First-principles data

FeO6Ta2 (C2/m); MS-PBEl; highest spin magnetic moment among all atomic sites 3.634 μB; vs measured: FeO6Ta2 (P42/mnm): ordered moment = 4.08 μB (for Fe)